The reaction O-Mn(C5H5)* + H2O + H2O → O-Mn(OH)* + CpH + H2O (co-reactant's ligand exchange; following O-H* + MnCp2 → O-Mn(C5H5)* + CpH; the grafted Mn is bonded to one O and one OH of the surface) on alpha-cristobalite SiO2 (101) surface, single silanol coverage 4.9 /nm² (1.63 nm² cell) was studied in HSE06-D3(BJ)//r2SCAN+rVV10 (remark: not checked against measurements; the reference surface isn't in its lowest form; the reference surface relaxed to a lower form), where its energy of co-adsorbing both molecules ahead of reaction (negative when bound) equals -1.67 eV.